Calculated properties

| compound | system | method | remark | result |
|---|---|---|---|---|
| slab model of the orthorhombic Pca21 HfO2 (111) surface (free-standing, 3 cation layers) | polar axis ∥ c, double-sided H2O adsorption at 4 per 45 Å² per face | HSE06 on r2SCAN+rVV10 geometries | not checked against measurements; some molecules are loosely bound and turn easily; sensitive to the arrangement of H; the k-mesh can miss a band edge | ionization potential (IP) on the positive-polarization side 5.88 eV; VBM depth below the vacuum level of the negative polar face 8.44 eV; EA (positive polar face) 0.89 eV; electron affinity (EA) on the face with negative polarisation charge 3.44 eV; theoretical energy band gap (counting any surface states) 4.99 eV |
| unsupported (100) nanosheet comprising 6 cationic layers of antipolar Pbca-Hf0.5Zr0.5O2 | indexed with a = 10.0 Å, b = 5.2 Å, c = 5.1 Å, Hf and Zr on alternating planes, each surface with 2 NH in place of O per 27 Å² | HSE06 on r2SCAN+rVV10 geometries | this method missed its lab check; sensitive to the arrangement of H; the k-mesh can miss a band edge | IP (bulk VBM, average of both sides) 6.98 eV |
| free-standing fluorite (Fm-3m) CeO2(100) slab with 7 cation layers | before adsorption | r2SCAN+rVV10 | not checked against measurements; the k-mesh can miss a band edge | energy from the valence band maximum to the vacuum level (average of both surfaces) 7.21 eV; χ (mean of both faces) 5.35 eV; theoretical energy band gap (counting any surface states) 1.86 eV |
| slab model of the orthorhombic Pca21 ZrO2 (010) surface (free-standing, 6 cation layers) | polar axis: c, adsorbate: O as peroxide, atoms added per face per cell: 1, cell area: 27 Å² | one-shot HSE06 on r2SCAN+rVV10 orbitals and geometries | not checked against measurements; the k-mesh can miss a band edge | energy from the valence band maximum to the vacuum level (average of both surfaces) 8.05 eV; χ (mean of both faces) 2.93 eV; theoretical energy band gap (counting any surface states) 5.12 eV |
| unsupported MgO(110) film (NaCl structure, Fm-3m, 10 cation layers) | 1:1 replacement of oxygen by NH, 2 per side in a 50 Å² (2×2) cell | r2SCAN+rVV10 | not checked against measurements; sensitive to the arrangement of H; the k-mesh can miss a band edge | ionization energy (IE) on the side with the higher vacuum energy 4.21 eV; ionization energy of the surface with the lower vacuum level 3.99 eV; χ (face with higher E_vac) 2.37 eV; depth of the conduction band minimum below the lower of the two surface vacuum levels 2.15 eV; theoretical energy band gap (counting any surface states) 1.84 eV |
| (11-20)-cut slab of B4 (wurtzite, P63mc) ZnO with 10 cationic layers and vacuum on both sides | after adsorption of 2 H2O per 29 Å² on each of the two surfaces | r2SCAN+rVV10 | not checked against measurements; sensitive to the arrangement of H; the k-mesh can miss a band edge | ionization energy (IE) on the side with the higher vacuum energy 5.75 eV; ionization energy of the surface with the lower vacuum level 5.73 eV; χ (face with higher E_vac) 4.17 eV; depth of the conduction band minimum below the lower of the two surface vacuum levels 4.15 eV; theoretical energy band gap (counting any surface states) 1.58 eV |
| substrate-free film with 6 layers of cations cut parallel to (001) from a theta-phase Al2O3 crystal (C2/m) | lattice allowed to relax in the film plane, areas evaluated as cut, nothing adsorbed, axes of the 11.8 × 2.9 × 5.6 Å cell | one-shot HSE06 on r2SCAN+rVV10 orbitals and geometries | not checked against measurements; the film left that phase as it relaxed, and what it became depends on the search; the k-mesh can miss a band edge | energy from the valence band maximum to the vacuum level (average of both surfaces) 8.09 eV; χ (mean of both faces) 3.13 eV; theoretical energy band gap (counting any surface states) 4.95 eV |
| free-standing rutile (P42/mnm) TiO2(100) slab with 6 cation layers | -2% equibiaxial strain, adsorbate-free | r2SCAN+rVV10 | the same calculation in HSE06 missed its lab check; the k-mesh can miss a band edge | IP (bulk VBM, average of both sides) 7.89 eV |